| Crystal | Space group | System | Theory | Remark | Result |
|---|---|---|---|---|---|
| InGaZnO4 (R3m) containing 3.1×10²¹ cm⁻³ of Hf_Ga defects (25% of Ga sites) | - | periodically doped crystal, Ga and Zn segregated by layer, neutral dopants, cell held at the pristine r2SCAN size and shape, no spin-orbit interaction | TASK on r²SCAN geometries | the same calculation in HSE06 missed its lab check | m*_opt ∥ c (undoped host, rigid bands, same n) 1.07 m_0; m*_opt ⊥ c (undoped host, rigid bands, same n) 0.549 m_0 |
| Ru in place of one Si atom 5.1 Å below the Si-terminated PtSi(011) surface | - | axes b < a < c, Ru relaxes off the site | r²SCAN+rVV10 on rescaled rev-vdW-DF2 geometries | the same calculation in rev-vdW-DF2 missed its lab check on pure metals | E_f(Ru_Si) with respect to solid Ru and Si 2.64 eV |
| gaseous MoI5 | - | name: molybdenum pentaiodide | ωB97M-V//ωB97X-D3(BJ) | not checked against measurements; unsure, as CCSD(T) disagrees | adiabatic electron affinity (EA_a) 4.44 eV |
| zincblende SiGe | - | tantalum substituting for silicon, ordered-alloy cell, N↑ − N↓ equivalent to 1 μB with defect charge 0 and 2 μB with defect charge -1 | HSE06 | - | (0/-1) defect level above the top of the valence band 0.64 eV; (0/-1) defect level below the bottom of the conduction band 0.45 eV |
| ZnO | - | cobalt substituting for zinc, charge 0, spin 3/2, about C3v symmetry, nucleus: Co with 4 O at 1.97 to 1.99 Å, part of the defect and with the most spin | r²SCAN on HSE06 geometries | not checked against measurements | quadrupolar coupling constant CQ of ⁵⁹Co -4.41 MHz |
| Y-doped wurtzite Al0.75Sc0.25N with Y on 8.33% of cation sites | - | (0001) film, +2% epitaxial strain, one Al32Sc12Y4N48 SQS supercell | r²SCAN+rVV10 | - | average Born effective charge of Al perpendicular to the c axis 2.64 e; mean transverse (Born) effective charge Z*T of Al for displacement and polarization along c 2.78 e; average Born effective charge of Y perpendicular to the c axis 3.17 e; mean transverse (Born) effective charge Z*T of Y for displacement and polarization along c 3.42 e; average Born effective charge of Sc perpendicular to the c axis 2.98 e; mean transverse (Born) effective charge Z*T of Sc for displacement and polarization along c 3.37 e |
| gaseous MoClBr⁺ | - | cation of: bromochloromolybdenum | ωB97M-V//ωB97X-D3(BJ) | - | multiplicity of the most stable spin state 4 |
| TiO2:Si (rutile, 1 Si_Ti in 8 f.u.) | - | film orientation: (101), in-plane lattice: clamped to IrO2, space group: P-1, axes: ideal rutile cell, single domain, temperature: 0 K, fixed strain | LDA | the same calculation in r2SCAN+rVV10 missed its lab check; undoped rutile TiO2 comes out much too soft | orientationally averaged static dielectric constant 98.0; total (electronic + ionic) out-of-plane dielectric constant 114; static dielectric tensor component εaa 90.0; εb(0) 75.6; total (ionic + electronic) dielectric constant in the c direction 128 |
| a-HfO2 slab with 6.7 surface OH per nm² | - | reaction OH* + Hhfac → hfac* + H2O (Hhfac = hexafluoroacetylacetone (enol)), supercell area of 1.19 nm² | r²SCAN+rVV10 | one patch of a glass that a learned potential made | transition-state Bader charge of the reacting H atom 0.66 e |
| TiN(100) (clean surface) | - | RuO4 adsorbed on a full inhibitor layer of pyridine (bound by pyridine → C5H4N* + ½ H2; 4.5 per nm²), supercell area of 1.78 nm² | transition-state theory on r²SCAN+rVV10 | not checked against measurements; its electronic state is in doubt; the adsorbed precursor is ionized, so this holds only at about one per cell; with estimated vibrations | kB T² d ln k_des/dT for molecular desorption at 250 °C 1.70 eV; log10 of the attempt frequency for molecular desorption in s⁻¹ at 250 °C 15.4; log10 of the rate constant for non-dissociative desorption in s⁻¹ at 150 °C -4.9; log10 of the rate constant for non-dissociative desorption in s⁻¹ at 250 °C -1.0; log10 of the rate constant for non-dissociative desorption in s⁻¹ at 350 °C 1.6 |
| MgO | Fm-3m | vacancy of Mg next to a vacancy of O, in its lowest form at each charge | HSE06 | not checked against measurements | ΔEf (q = -2, EF = E_VBM) at a hydrostatic volume change ΔV/V0 = -1.5% 95 meV; ΔEf (q = -2, EF = E_VBM) at a hydrostatic volume change ΔV/V0 = +1.5% -104 meV; ΔEf at -2% biaxial strain in the (001) plane, lowest-energy defect orientation, q = -2, EF = E_VBM 2 meV; ΔEf at +2% biaxial strain in the (001) plane, lowest-energy defect orientation, q = -2, EF = E_VBM -319 meV; ΔE_form (-1% strain, uniaxial stress ∥ [110], q = -2, EF at VBM, most stable orientation) -32 meV; ΔE_form (+1% strain, uniaxial stress ∥ [110], q = -2, EF at VBM, most stable orientation) -146 meV |
| single gas-phase pair of neutral Y and Rh atoms | - | lowest unrestricted SCF solution located | scalar-relativistic r²SCAN | - | ⟨S²⟩ value at R = 0.3 Å 2.01; ⟨S²⟩ value at R = 0.35 Å 0.23; ⟨S²⟩ value at R = 0.4 Å 2.34; ⟨S²⟩ value at R = 0.45 Å 2.01; ⟨S²⟩ value at R = 0.5 Å 2.01; ⟨S²⟩ value at R = 0.6 Å 2.01 |
| an O vacancy near the interface of SiO2 on Si(001) | - | 3.1 Å into the amorphous SiO2 from interface 2, at a site bonded to 2 Si, Fermi level at the VBM of Si, against O2 molecules | r2SCAN | one site in one model; not checked against measurements | E^f (q = 0) 5.68 eV |
| trimethyl(pyrrolidino)silane adsorbed on bare W(110) | - | intact molecule, surface coverage 0.88 nm^-2 | r²SCAN+rVV10 | this method missed its lab check | adsorption energy, negative when adsorption is favourable -1.39 eV |
| amorphous SiO2 surface with OH at an areal density of 4.1 nm⁻² | - | surface O atom (bonded to H and Si, and to Hf of the adsorbate; donating an H bond to O; 0.5 Å below the adsorbate-free surface's top heavy atom) beside intact adsorbed HfF4, adsorbed at an areal density of 0.69/nm² | r²SCAN+rVV10 | one small patch, and a learned potential made the glass; the surface is metastable, as it has a lower form | oxygen–hydrogen bond length 1.00 angstrom; oxygen–silicon bond length 1.64 angstrom; O(surface)-Hf(adsorbate) bond distance 2.35 angstrom; H···O hydrogen-bond length (as donor) 1.60 angstrom |
| bare, unpassivated (001) surface of the C54 polymorph of TiSi2 | - | B atom (in B2H6; bonded to 3 H, and to Si and Ti of the surface) of reacted B2H6 (rearranged), adsorbed at an areal density of 0.64/nm² | r²SCAN ΔSCF on r²SCAN+rVV10 geometries | its lab check passed, but had no case like this; the thin slab distorts; the surface is metastable, as it has a lower form; other products may be lower | B 1s core-electron binding energy (CEBE) from EF on a scale anchored to one measured line 188.79 eV |